{"compound": "AuCuSb2", "space_group": "P-3m1", "system": "Ag substituting for Cu, 1 in 9", "method": "DFT (PBEsol)", "cell parameter a [angstrom]": 4.299, "c-axis length [angstrom]": 5.287, "mean distance between the dopant and its 8 nearest neighbours [angstrom]": 2.811, "change in average atomic volume [%]": 1.163}